r²SCAN+rVV10 gives wurtzite AlN containing 8.33 at.% lutetium relative to total cations ((0001) growth plane, +2% biaxial strain, disorder represented by a single quasi-random Al44Lu4N48 supercell) (remark: this method missed its lab check) an electromechanical coupling factor kt² of 15.0 %. r²SCAN+rVV10 gives wurtzite AlN containing 4.17 at.% erbium relative to total cations (fully relaxed, single Al46Er2N48 SQS) (remark: this method missed its lab check) an electromechanical coupling factor kt² of 7.6 %.